Calculated properties

Ni$_{20}$Al$_3$B$_6$(100) surface in Fm$\bar{3}$m, #225, nonmagnetic calculation by r²SCAN → surface energy 2.6 J/m2
Li2BaGeTe4(1 1 0) surface in I-42m, tetragonal by r²SCAN+rVV10 → surface energy 0.4 J/m2
L12 PaIr$_3$(221) surface by r²SCAN → surface energy 2.5 J/m2
NiPbBi$_2$(102) surface in Pnma, #62, nonmagnetic calculation by r²SCAN → surface energy 0.2 J/m2
Sc7HfV7O28(CO4) in Fmm2, (100) surface by r²SCAN → surface energy 2.2 J/m2
Li$_3$Nb$_4$O$_8$(0001) surface in P$\bar{3}$m1, #164 by r²SCAN → surface energy 0.0 J/m2
LaNiGa$_7$(001) surface in Cmcm, #63, nonmagnetic calculation by r²SCAN (remark: perhaps lowered by a distortion) → surface energy 0.8 J/m2
TlBa$_4$InTa$_2$O$_{12}$(210) surface in P4/m, #83 by r²SCAN (remark: may be polar) → surface energy 1.3 J/m2
MnPdGe in P-62m, (10-11) surface by r²SCAN → surface energy 1.1 J/m2
ZrGe8Si3Se24 in P1, (211) surface by r²SCAN+rVV10 → surface energy 0.5 J/m2
InGa$_3$As$_4$(211) surface in I$\bar{4}$2m, #121 by r²SCAN+rVV10 → surface energy 0.9 J/m2
LiSbO$_3$ (lithium antimonate) in Pnna, #52, (011) facet, terminated at a different atomic plane by r²SCAN → surface energy 1.2 J/m2
InAlF$_4$(100) surface in Cc, #9 by r²SCAN (remark: may be polar) → surface energy 1.6 J/m2
Ca$_2$Sn$_5$Te$_8$(201) surface in P4/mmm, #123 by r²SCAN (remark: perhaps lowered by a distortion) → surface energy 0.2 J/m2
Sc$_6$In$_2$N$_5$(0001) surface in P6$_3$/mmc, #194 by r²SCAN → surface energy 0.7 J/m2
Ti$_2$Fe$_4$BeAl(100) surface in P4/mmm, #123 by r²SCAN → surface energy 2.0 J/m2